{"formula": "rocksalt (RS) GaN supercell with substitutional doping of 8.33 Zn per 100 cations and 8.33 O per 100 anions", "case": "zero pressure, one Ga44Zn4N44O4 SQS", "xc": "r²SCAN", "remark": "the same calculation in r2SCAN+rVV10 missed its lab check", "energy referenced to the wurtzite polymorph [meV per formula unit]": 859.5}
{"formula": "gaseous GeCl3I", "case": "name: trichloroiodogermane", "xc": "CCSD(T)//ωB97X-D3(BJ)", "remark": "not checked against measurements", "adiabatic ionization energy (AIE) [eV]": 9.90, "electron affinity E(optimized neutral) − E(optimized anion) [eV]": 2.13}
{"formula": "reaction MoH2(Cp)* → MoH2* + (Cp)* on Mo(110)", "xc": "rev-vdW-DF2", "remark": "this method puts whole depositions too far uphill", "reaction energy for separately adsorbed reactants and products [eV]": 0.02}
{"formula": "hydroxylated α-cristobalite SiO2(101) (single silanols, 4.9 OH/nm²)", "case": "Si atom (in C3H8Si; bonded to 3 C, and to O of the surface) of the adsorbed product of the step O-SiMe3* + H → O-SiMe2(CH2)* + H2 (earlier: SiMe3(NMe2) binds at O-H and loses NMe2 as HNMe2), coverage = 0.61/nm2", "xc": "HSE06 ΔSCF on r2SCAN+rVV10 geometries", "remark": "its lab check passed, but had no case like this; the product may have lower forms", "binding energy Eb of the silicon 2p3/2 level with respect to the vacuum level of the surface without adsorbates (calibrated to one measured line) [eV]": 106.70, "binding energy offset of the silicon 2p3/2 photoemission peak from the substrate's own peak [eV]": -1.99}
{"formula": "gas-phase reaction e + ReF2 → ReF + F⁺ + 2e", "xc": "PBE0-D3(BJ)//ωB97X-D3(BJ)", "remark": "not checked against measurements; a ground state's spin is unsure", "reaction threshold energy from thermochemistry at 0 K [eV]": 22.88}
{"formula": "SiBr2 adsorbed on C49 TiSi2(021) with Si termination (a < c < b setting)", "xc": "detailed balance with unit sticking on optB88-vdW//rev-vdW-DF2", "remark": "the same calculation in rev-vdW-DF2 missed its lab check on binding energies; some starts fell apart, so it may be short-lived", "log10 of the desorption rate constant in s⁻¹ at 200 °C": -4.6, "log10 of the desorption rate constant in s⁻¹ at 300 °C": -0.9, "log10 of the desorption rate constant in s⁻¹ at 400 °C": 1.7}
{"formula": "Br on S's site in free-standing monolayer GaS", "xc": "HSE", "remark": "such values missed their lab check", "transition level ε(+/0) measured from the VBM [eV]": 2.20, "transition level ε(+/0) measured down from the CBM [eV]": 1.03, "(+1/0) charge transition level relative to the vacuum level [eV]": -4.57, "transition level ε(0/-) measured from the VBM [eV]": 2.40, "transition level ε(0/-) measured down from the CBM [eV]": 0.84, "(0/-1) charge transition level relative to the vacuum level [eV]": -4.37}
{"formula": "Al–F scission in adsorbed Al(CH3CH(CH2)CH3)3F yielding surface-bound Al(CH3CH(CH2)CH3)3 and F fragments on Al-terminated γ-TiAl(110)", "xc": "optB88-vdW//rev-vdW-DF2", "remark": "this method puts whole depositions too far uphill", "reaction energy for separately adsorbed reactants and products [eV]": 0.79}
{"formula": "δ′-NbN", "sg": "P63/mmc", "xc": "PBEsol + Boltzmann transport with electron-phonon scattering", "remark": "the same calculation in r2SCAN missed its lab check on Hall coefficients for a constant mean free path", "ordinary Hall effect (OHE) coefficient in a weak a-axis magnetic field at 295 K (negative for electrons) [×10⁻¹⁰ m³/C]": 1.52, "weak-field ordinary Hall constant at 295 K for a c-axis field (positive if hole-like) [×10⁻¹⁰ m³/C]": -1.43, "ordinary Hall effect (OHE) coefficient averaged over orientations at 295 K (weak field, negative for electrons) [×10⁻¹⁰ m³/C]": 0.533, "Hall mobility μH limited by electron-phonon scattering (T = 295 K, from orientationally averaged quantities) [cm²/Vs]": 3.7}
{"formula": "OH-terminated α-Al2O3(0001) with 15.3 bridging OH nm⁻²", "case": "band of the O-H stretch of hydrogen-bonded OH bonded to two Al (the lower in wavenumber of 2 such; one mode per cell) at the reacting site after the step O-H* + SiMe3(NMe2) → O-SiMe3* + HNMe2, computational cell 1.4 nm² in area", "xc": "rev-vdW-DF2", "remark": "such values missed their lab check in r2SCAN+rVV10; the product may have lower forms", "ω_harm [cm^-1]": 3547}
{"formula": "amorphous Si3N4 with 4.3 NH2 and 4.3 NH per nm²", "case": "reaction [C2H3O2]* + HfCp2Cl2 → Cl* + [C2H3O2]Hf(C5H5)2Cl (HfCp2Cl2 = dichlorobis(cyclopentadienyl)hafnium) at a full inhibitor layer of acetic acid (bound by AcOH + NH2* → C2H3O2* + NH3; 4.3 per nm²), less one molecule per cell,, 1.16 nm² cell", "xc": "r2SCAN+rVV10", "remark": "not checked against measurements; its edge-sharing tetrahedra may be unusually reactive; one patch of a glass that a learned potential made; the slab has a lower form", "apparent activation energy relative to the separated reactants [eV]": 1.58, "ΔE‡ (from the adsorbed state) [eV]": 2.63, "ΔE_rxn (separated reactants → adsorbed products) [eV]": -0.48, "reaction energy to the fully separated products, referenced to the separated reactants [eV]": 0.33}
{"formula": "amorphous oxide with a metal composition of In:Ga:Zn = 1:4:1", "case": "O atom (bonded to 2 Ga and 1 Zn; 3.27 Å from the defect) at interstitial H (charge -1; as a hydroxyl; nearest metals Ga at 2.4 Å, Ga at 2.4 Å, Ga at 2.5 Å, In at 2.7 Å and In at 2.9 Å)", "xc": "r²SCAN", "remark": "such values missed their lab check; a learned potential made the glass; metals trap two of the electrons, and in HSE06 such forms are almost never as stable as charge +1; includes a lasting rearrangement of the glass", "C_Q (e²qQ/h) of ¹⁷O [MHz]": 5.06, "EFG asymmetry parameter η": 0.58}
{"formula": "Pt/1T-SnS2 monolayer (single adatom)", "case": "with any surface reaction taken into account", "xc": "HSE06+D3(BJ)//r2SCAN+rVV10", "remark": "the same calculation in r2SCAN+rVV10 missed its lab check; it reacts with the surface, and a lower structure may well be missing", "E_bind vs. free atom (> 0 if bound) [eV]": 4.72}
{"formula": "Sn_6 on Ru(0001)-(2×2)-O (0.25 ML, hcp sites)", "case": "lowest-energy structure lying parallel to the surface", "xc": "r2SCAN+rVV10", "remark": "the slab's magnetism may be an artefact", "shortest intracluster Sn–Sn distance [Å]": 3.05, "d_min to surface Ru [Å]": 2.63, "net Bader charge of the cluster [e]": 2.37, "cluster net spin magnetic moment from Hirshfeld analysis [μ_B]": 0.0, "adhesion energy of the cluster to the support, without cluster relaxation energy (positive = attractive) [eV]": 14.83}
{"formula": "gas-phase dissociation GeMe(NMe2) → Ge(NMe2) + CH3", "xc": "ωB97M-V//ωB97X-D3(BJ)", "remark": "not checked against measurements", "bond dissociation energy D_0 [eV]": 2.72}
{"formula": "reaction of Si(NH2)3–NHBH2 (model compound for SiBN) with HF and the H3O⁺ ion that cleaves the Si–N linkage in water", "case": "3 additional explicit water molecules, 1 M preassociated etchant, associative pathway", "xc": "ωB97M-V/SMD//B3LYP-D4", "remark": "this method missed its lab check", "electronic energy of the adduct (third intermediate) referenced to the infinitely separated reactants [kJ/mol]": -182.1, "electronic energy of the fourth transition state relative to the separated reactants (Si-F forms) [kJ/mol]": -168.4, "electronic energy of INT4 (adduct) relative to the separated reactants [kJ/mol]": -258.4, "electronic energy of the fifth transition state relative to the separated reactants (Si-N breaks and 2 H transfers) [kJ/mol]": -133.6, "product complex (PC) electronic energy relative to infinitely separated reactants [kJ/mol]": -251.6}